Sb3GaSeS3Te2 (Cm)
functional: PBEsol+D3(BJ)
CBM effective mass: 0.26 m₀

NbCrC2 (R-3m), neutral C vacancy defect, 28 atoms per supercell
functional: GGA-PBE
average displacement of first-nearest-neighbor atoms away from the defect site: 0.147 angstrom
maximum host-atom displacement Δr_max: 0.211 angstrom